DFT results

| Crystal | Symmetry | Functional | Net moment [μB per atom] |
|---|---|---|---|
| TaMnNiRh | I-4m2, no. 119 | TM | 0.00 |